[HSE06 hybrid DFT] BaNi2Si (10-10) surface (R-3m), 11.6 Å film: calculated band gap = 0.00 eV
[N12] Ba2Pd4SnSb3 (P-4m2), v_Ba (q = 0), 30-atom cell, from the pure elements (remark: doubtful: it includes the strain energy of another functional's geometry): defect formation energy = 3.68 eV
[PET-OMat-S (machine-learned potential)] Ti2RhPtCu2Al2 (P-4m2), Ag_Pt, 1 in 4: substitution energy = 2.22 eV
[r2SCAN meta-GGA] Cu2ZnBr4 (P-42m), Cd_Cu, 1 in 8: lattice constant a = 5.756 Å, lattice constant c = 5.583 Å, mean distance from the doped site to its 4 nearest neighbours = 2.869 Å, change in volume per atom = 4.916 %
[r2SCAN meta-GGA] Fe5Co (P4/mmm), Ni substituting for Co, 1 in 4: density of states within about 0.4 eV of the Fermi level = 0.506 states/eV per atom, spin polarisation near the Fermi level = -40.16 %, net spin moment of the cell = 58.46 μB, largest spin moment on one atom = 2.804 μB
[HSEsol] Ti2MoC3 (Pnma): calculated band gap = 0.00 eV
[PET-MAD-S 1.6 (machine-learned potential)] Ag6InSb (P4/mmm), In_i (q = 0), 32-atom cell, from the pure elements: defect formation energy = 2.11 eV
[HISS+SOC] Cs2PdH2 (Pnnm): calculated smallest direct gap = 2.695 eV
[PET-OMAD-S (machine-learned potential)] Ta2WAu (Ama2): transverse speed of sound in a polycrystal = 1.787 km/s, elastic Debye temperature = 234.4 K
[DFT (PBEsol)] Zr6C2N (P-31m), Ti_Zr, 1 in 18: substitution energy = 0.16 eV
[r2SCAN meta-GGA] beryllium nitride, thin (10-10)-oriented layer, about 7 Å thick, with Zn for the outermost Be: calculated band gap = 1.88 eV
[HISS] scheelite YLF (001) surface, 8.0 Å film (remark: doubtful: it includes the strain energy of another functional's geometry): surface energy = 0.75 J/m²